Simulation summary

We ran DFT-LDA on AuBr3 (space group R-3m, rhombohedral) and found that its density of states within about 0.2 eV of the Fermi level is 0.470 states/eV per atom and its mean Fermi velocity is 2.447 10⁵ m/s.